{"compound": "tetragonal La3GaO", "space_group": "P4/mmm, No. 123", "method": "OFR2", "density of states within about 0.2 eV of the Fermi energy [states/eV per atom]": 0.951}
{"compound": "tetragonal CuZn8", "space_group": "I4/mmm, No. 139", "system": "(110) surface plane, 11.4 Å thick film", "method": "rMS-RPBEl", "remark": "doubtful: it includes the strain energy of another functional's geometry", "surface energy γ [J m⁻²]": 1.00}
{"compound": "tetragonal ScInBiO2", "space_group": "I4mm, No. 107", "method": "DFT (LDA)", "density of states within about 0.4 eV of the Fermi energy [states/eV per atom]": 0.213, "E_mix (ref. Sc2BiO2 and In2BiO2, both I4/mmm) [meV per atom]": 10.40}
{"compound": "Co2NiAl5", "space_group": "R-3m", "system": "Cu substituting for Co, 12.5% Cu", "method": "DFT-r2SCAN", "lattice parameter along the a axis [Å]": 2.717, "length of lattice vector c [Å]": 51.47, "avg. dopant–NN distance (12 neighbors) [Å]": 2.614, "change in cell volume per atom [%]": -0.161}
{"compound": "RbMgSbBr6", "space_group": "P312", "system": "(11-20) surface, 3.5 Å film", "method": "HSEsol", "remark": "doubtful: the cell's symmetry or starting geometry may have kept it from a lower structure", "EA [eV]": 4.07}
{"compound": "hexagonal Mg6MnGa2", "space_group": "P-62m, No. 189", "method": "SevenNet-0 (machine-learned potential)", "remark": "not the ground state", "arithmetic mean of the Voigt and Reuss shear moduli [GPa]": 13.98, "Young's modulus (Voigt–Reuss–Hill average) [GPa]": 37.61, "C11 [GPa]": 64.45, "C12 [GPa]": 31.56, "C13 [GPa]": 29.30, "C33 [GPa]": 57.32}
{"compound": "tetragonal Sc2IrCu", "space_group": "P4/mmm, No. 123", "system": "neutral vacancy on the iridium sublattice, supercell of 32 atoms", "method": "DFT-HSE06", "density of states within about 0.4 eV of the Fermi energy [states/eV per atom]": 0.483}
{"compound": "cubic LaScAl4", "space_group": "F-43m, No. 216", "method": "DFT-PBEsol", "density of states within about 0.4 eV of the Fermi energy [states/eV per atom]": 0.612, "arithmetic mean of the Voigt and Reuss shear moduli [GPa]": 44.04, "Young's modulus (Voigt–Reuss–Hill average) [GPa]": 111.3, "C11 [GPa]": 141.4, "C12 [GPa]": 46.76, "C44 [GPa]": 41.97}